DFT results

Pd3Au2In2 (space group C2/m) by HSE06 => calculated bandgap 0.00 eV
trigonal At1 Fr1 O6 Pd1 (space group P312) by r²SCAN => energy above the convex hull 94 meV/atom, crystallographic density D$_x$ 6.18 g/cm3, formation enthalpy with spin-orbit coupling -0.501 eV per atom
orthorhombic Li1 Mg14 Mn1 O16 (space group Pmmm) by r²SCAN+U => mean net atomic charge of Li from Bader analysis 0.90 e, mean net atomic charge of Mg from Bader analysis 1.74 e, mean net atomic charge of Mn from Bader analysis 1.78 e, mean net atomic charge of O from Bader analysis -1.69 e
tetragonal Bi2 Pd9 Te1 (space group P4/mmm) by r²SCAN => ΔH$_f$ -0.19 eV per atom
tetragonal Ga1 Ge1 La1 Pt2 (space group P4/nmm) by r²SCAN => La 5d PDOS at E$_F$ (states/eV/La atom) 0.74, La 4f PDOS at E$_F$ (states/eV/La atom) 0.077, Pt 5d PDOS at E$_F$ (states/eV/Pt atom) 0.35, Ga 4s PDOS at E$_F$ (states/eV/Ga atom) 0.026, Ga 4p PDOS at E$_F$ (states/eV/Ga atom) 0.46, Ge 4s PDOS at E$_F$ (states/eV/Ge atom) 0.043
tetragonal Ag1 Ca4 Zn1 (space group P4/mmm) by r²SCAN => imaginary part of the interband dielectric function at 0.5 eV 52, imaginary part of the interband dielectric function at 0.75 eV 20, imaginary part of the interband dielectric function at 1 eV 15, imaginary part of the interband dielectric function at 1.25 eV 16, imaginary part of the interband dielectric function at 1.5 eV 13, imaginary part of the interband dielectric function at 2 eV 4.4
Hf5RhSb2 (space group I4/mcm) by r²SCAN => 5p-projected electron count per Sb site in the occupied bands 3.6, DOS-weighted average of E − E$_F$ over occupied Sb 5p states -4.02 eV
V6InSb (space group Pm-3) by r²SCAN => fraction of incident sunlight absorbed by an opaque specimen 43 %, visible light transmission (VLT) through a 10 nm film 16 %, average imaginary part of the interband relative permittivity (800–2500 nm) 40
orthorhombic Au1 Hg1 Na1 Se2 (space group Pccm) by r²SCAN+rVV10 => m*$_h$,b 0.35 m₀, m$_h$* along a 1.0 m₀, hole mass parallel to the c-axis 20 m₀
trigonal Pd1 Rh2 (space group P$\bar{3}$m1) by r²SCAN => imaginary part of the interband dielectric function at 0.5 eV 225, imaginary part of the interband dielectric function at 0.75 eV 121, imaginary part of the interband dielectric function at 1 eV 67, imaginary part of the interband dielectric function at 1.25 eV 44, imaginary part of the interband dielectric function at 1.5 eV 34, imaginary part of the interband dielectric function at 2 eV 25
cubic Mg3 O6 W1 (space group Pa$\bar{3}$) by r²SCAN => atomisation energy per atom including spin-orbit effects 5.68 eV per atom
monoclinic K2 Mn1 Se6 U2 (space group C2/m) by r²SCAN+rVV10 => Drude plasma frequency 0.54 eV, rms electron group velocity at E$_F$ 1.21 ×10⁵ m/s, ρλ 222 ×10⁻¹⁶ Ω m², ω$_p$,min 0.04 eV, plasma frequency along the direction where it is highest 0.86 eV, ρ × λ (best axis) 88.7 ×10⁻¹⁶ Ω m²
hexagonal Ge1 Rh1 Zn2 (space group P6$_3$/mmc) by r²SCAN => elastic stiffness constant C$_{11}$ 250 GPa, elastic stiffness constant C$_{12}$ 163 GPa, elastic stiffness constant C$_{13}$ 50.9 GPa, elastic stiffness constant C$_{33}$ 234 GPa, elastic stiffness constant C$_{44}$ 46.0 GPa
ZnIn5Se8 (space group F-43m) by r²SCAN+rVV10 => intensity reflection coefficient at 450 nm 30 %, intensity reflection coefficient at 550 nm 25 %, intensity reflection coefficient at 633 nm 22 %, intensity reflection coefficient at 650 nm 21 %
monoclinic Br6 Fe1 Rb1 Y1 (space group C2) by r²SCAN+U+rVV10 => maximum local spin magnetic moment μ$_{spin}$ within a sphere 3.66 μ_B
monoclinic Ag1 Sn2 Sr2 (space group C2/m) by r²SCAN => ρλ along the worst axis 64.1 ×10⁻¹⁶ Ω m²
C2H2N4O12 (space group P21/c) by r²SCAN+rVV10 => energy separation ΔE to the next valence band 0.05 eV
trigonal Fe2 O9 Sr3 Te1 (space group P$\bar{3}$m1) by r²SCAN+U shifted to the HSE06 gap => real part of the refractive index at 589 nm with the electric field perpendicular to c 2.11, refractive index at 589 nm for light polarized along c 2.09
orthorhombic Au5 Pd3 (space group Cmmm) by r²SCAN => DOS at E$_F$ with SOC 0.34 per eV per atom
C7H6CuIN4 (space group C2) by r²SCAN+rVV10 => ΔH$_f$ 0.02 eV per atom
tetragonal Al1 Ni9 Sb2 (space group P4/mmm) by r²SCAN => Ni 3d PDOS at E$_F$ (states/eV/Ni atom) 0.41, Al 3p PDOS at E$_F$ (states/eV/Al atom) 0.090, Sb 5s PDOS at E$_F$ (states/eV/Sb atom) 0.007, Sb 5p PDOS at E$_F$ (states/eV/Sb atom) 0.26
rhombohedral Li3 Np1 S3 (space group R$\bar{3}$) by r²SCAN => in-plane (ab) electron effective mass 7.1 m₀, electron effective mass along c 31 m₀
orthorhombic Ga1 Hf1 W1 (space group Pmmn) by r²SCAN => atomic volume 17.4 Å^3/atom
tetragonal Al1 Nb14 Ta1 (space group P4/mmm) by r²SCAN => G-modulus 35.7 GPa, Young modulus 100 GPa, transverse contraction ratio 0.40, crystallographic density D$_x$ 8.73 g/cm3, inverse volume compressibility 172 GPa, Ranganathan–Ostoja-Starzewski anisotropy index 0.73
tetragonal Co2 Ga4 Ni1 (space group I4/mmm) by r²SCAN => 4p-projected electron count per Ga site in the occupied bands 2.3, DOS-weighted average of E − E$_F$ over occupied Ga 4p states -4.46 eV
Cs2RbMn3Cl9 (space group R-3m) by r²SCAN+U+rVV10 => T$_N$ 63 K, mean-field critical temperature 121 K, Curie-Weiss temperature θ$_{CW}$ -130 K, width of the magnon spectrum 13 meV, largest spin-wave velocity 5.3 km/s, lowest magnon velocity 3.4 km/s
monoclinic Ce1 I6 Pb1 (space group C2/c) by r²SCAN+rVV10 => 6s-projected electron count per Pb site in the occupied bands 2.0, centroid of the occupied Pb 6s PDOS (E$_{VBM}$ = 0) -6.69 eV, 6p-projected electron count per Pb site in the occupied bands 1.6, 5d-projected electron count per Ce site in the occupied bands 2.1, 4f-projected electron count per Ce site in the occupied bands 1.1, centroid of the occupied Ce 4f PDOS (E$_{VBM}$ = 0) -0.75 eV
cubic Al1 Cu1 Sc1 Y1 (space group F$\bar{4}$3m) by r²SCAN => 4d-projected electron count per Y site in the occupied bands 2.3, DOS-weighted average of E − E$_F$ over occupied Y 4d states -2.06 eV, 3d-projected electron count per Sc site in the occupied bands 1.7, DOS-weighted average of E − E$_F$ over occupied Sc 3d states -1.66 eV, 3d-projected electron count per Cu site in the occupied bands 9.7, DOS-weighted average of E − E$_F$ over occupied Cu 3d states -2.96 eV
orthorhombic Ca3 O7 Ti2 (space group Cmcm) by r²SCAN+SOC => spin splitting of the valence band 0.00 meV, spin-splitting parameter α of the valence band 0.00 eV Å, spin splitting of the conduction band 0.00 meV, spin-splitting coefficient α$_{CB}$ 0.00 eV Å
orthorhombic Hf1 P1 Ti3 (space group Pnma) by r²SCAN => ΔH$_f$ -0.68 eV per atom
monoclinic Cl6 Ga1 Ir1 (space group C2) by r²SCAN+rVV10 => EFG V$_{zz}$ (Ga) 1.35 ×10²¹ V/m², asymmetry parameter η of the Ga EFG tensor 0.07, size of the Ga NMR quadrupolar coupling C$_Q$ 5.58 MHz, frequency of the uppermost Ga NQR line 2.79 MHz
rhombohedral Mo6 Ta1 (space group R$\bar{3}$) by r²SCAN => imaginary part of the interband dielectric function at 0.5 eV 42, imaginary part of the interband dielectric function at 0.75 eV 25, imaginary part of the interband dielectric function at 1 eV 31, imaginary part of the interband dielectric function at 1.25 eV 33, imaginary part of the interband dielectric function at 1.5 eV 35, imaginary part of the interband dielectric function at 2 eV 28